Simulation summary

Al6As5Sb (C222) / r2SCAN meta-GGA / lowest zone-centre optic mode frequency (negative when imaginary) 85.72 cm-1 / average κL at 300 K 50.53 W/m·K / Tr(κL)/3 at 300 K with zero isotopic mass variance 51.18 W/m·K
Al2GaP2Sb (I-4m2, No. 119) / PBEsol+D3 / lowest zone-centre optic mode frequency (negative when imaginary) 69.82 cm-1
Ba2CaO3 (C2/c), +1.2% shear strain between [001] and [010] / DD-r2SCANH / theoretical Eg (direct) 5.711 eV
In3As2Sb (I-4m2, No. 119) / DFT (PBEsol) / V/N 30.3 A^3/atom
Li2BaSbP (I4mm) / LAK / hole eff. mass (directional harmonic avg.) 0.394 m_0
MgCaPCl (R-3m, No. 166) / r2SCAN+D3(BJ) / electron band mass 0.45 m_0
rock-salt SnAs (Fm-3m), at 1 GPa / DFT (PBEsol) / cell length a 5.690 Å / ρ 6.980 g/cm³ / mean NN distance 2.845 Å / min. As–1NN distance 2.845 Å / maximum distance from As to its first-shell neighbors 2.845 Å / relative change in volume ΔV/V0 -1.315 % [observed: SnAs (NaCl type, Fm-3m) at ambient pressure: a = 5.727 Å]
Sn3Pb2S2Se3 (Imm2) / DFT-LDA (remark: doubtful: it includes the strain energy of another functional's geometry) / energy relative to the composition-weighted average of Pb5S2Se3 and Sn5S2Se3 in their Immm forms 11.25 meV atom⁻¹
Zn4CuRuLa2 (Amm2, No. 38) / r2SCAN meta-GGA / ΔEf -0.33 eV atom⁻¹
ZnHgCd2Te4 (P3m1, No. 156) / GLLB-SC / electron band mass 0.05 m_0
wolframite-type ScTaO4 (P2/c), +1.5% biaxial strain in the (010) plane / HSE12s / V/N 11.7 A^3/atom
AlIn3P3As (Amm2, No. 38), +2.4% biaxial strain in the (010) plane, other dimensions held / SCAN+rVV10 / E_strain 13.04 meV atom⁻¹ / avg. in-plane stress (+ = tension) 3.820 GPa
CGe2Si2 (Imm2) / HSE06 hybrid DFT / theoretical Eg 0.00 eV
wurtzite GaP / CAM-B3LYP (remark: doubtful: it includes the strain energy of another functional's geometry) / energy difference ΔE with respect to the zincblende phase 26.82 meV atom⁻¹
chalcopyrite AlAgTe2, +1.6% biaxial strain in the (110) plane, other dimensions held / DFT (PBEsol) (remark: without LO-TO splitting) / highest-frequency Γ mode without LO–TO splitting 300 cm-1
SnNiBaSb (Cmcm, No. 63) / HSE06 hybrid DFT / density of states within about 0.2 eV of the Fermi energy 0.330 states/eV per atom
NiPt2Si6 (P-3m1, No. 164) / SevenNet-l3i5 (machine-learned potential) / ΔEf -0.42 eV atom⁻¹
RbBrF2 (R-3m, No. 166), -2.25% biaxial strain in the (0001) plane / r2SCAN meta-GGA / cell length a 4.513 Å / c-axis length 18.11 Å / ρ 3.173 g/cm³ / mean NN distance 2.185 Å / min. Rb–1NN distance 2.805 Å / maximum distance from Rb to its first-shell neighbors 2.805 Å
Ag4TiMg3 (P4/mmm, No. 123) / MACE-MPA-0 (machine-learned potential) (remark: without LO-TO splitting) / highest-frequency Γ mode without LO–TO splitting 233 cm-1
Cd4HgSSe4 (R3m, No. 160), on the lattice of HgZn4SSe4 / r2SCAN+rVV10 / theoretical Eg 0.74 eV
Co3Fe2Ge (P-3m1, No. 164) / HSE06 hybrid DFT / density of states within about 0.2 eV of the Fermi energy 0.115 states/eV per atom / spin polarization near the Fermi level 98.64 % / largest atomic spin magnetic moment 3.315 Bohr magnetons
Li2TeS (Cm, No. 8) / PET-OMat-S (machine-learned potential) / V/N 23.8 A^3/atom
KRb2CsS2 (P-4m2, No. 115), +3.6% uniaxial strain along [100] / DSH / theoretical Eg (direct) 4.399 eV
GaIn3P2As2 (Amm2, No. 38), +2.25% shear strain between [100] and [010] / HSE06 hybrid DFT / lowest zone-centre optic mode frequency (negative when imaginary) 48.98 cm-1